First-principles data

amorphous Al2O3 with 7.2 F per nm², F atom (bonded to Xe, and to Al of the surface) of intact adsorbed XeF2, coverage 0.90 per nm²
functional: r2SCAN on r2SCAN+rVV10 geometries
remark: one small patch, and a learned potential made the glass; the surface is metastable, as it has a lower form; at best metastable, as a reacted form is lower; less sure, as electrons probably drifted into a level that the hole pulls down
Bader charge of F (with the core hole, counting its charge): -0.03 e
adsorbate's gain of Bader electrons with the core hole (which overstates the charge transfer): 0.18

hydroxylated monoclinic HfO2(-111), with 2.3 terminal OH and 2.3 bridging OH per nm², F atom (bonded to C; F-C 1.36 Å; one of 4 alike) of intact adsorbed hexafluorobutadiene, coverage 0.76 per nm²
functional: r2SCAN on r2SCAN+rVV10 geometries
remark: a bond of the surface opens
Bader charge of F (ground state): -0.63 e
Bader charge of F (with the core hole, counting its charge): 0.07 e
adsorbate's gain of Bader electrons with the core hole (which overstates the charge transfer): 0.19
range of the initial-state F 1s shifts over the like atoms (highest less lowest): 0.82 eV